{"formula": "Sr2PdPtSn4", "sg": "Amm2", "xc": "r2SCAN meta-GGA", "number of 5p electrons per tin atom in filled states": 3.0, "Sn 5p-band center vs. EF (occupied states) [eV]": -2.92}
{"formula": "monoclinic CsScGeS3", "sg": "P21/m", "xc": "r²SCAN+rVV10", "number of 3p electrons per sulfur atom in filled states": 4.8, "S 3p-band center vs. VBM (occupied states) [eV]": -2.80}
{"formula": "rhombohedral MnSc6O12", "sg": "R-3", "xc": "r²SCAN+U", "Pugh's ductility index (B/G)": 2.06, "vl [km/s]": 8.68, "shear sound velocity [km/s]": 4.71, "average speed of sound [km/s]": 5.26, "Debye characteristic temperature [K]": 705, "κL,min [W/mK]": 2.0}
{"formula": "rhombohedral LaYCo6", "sg": "R3m", "xc": "r2SCAN meta-GGA", "Co–Co nearest-neighbor distance [angstrom]": 2.32, "distance between the nearest yttrium and cobalt atoms [angstrom]": 2.94, "distance between the nearest lanthanum and cobalt atoms [angstrom]": 2.98}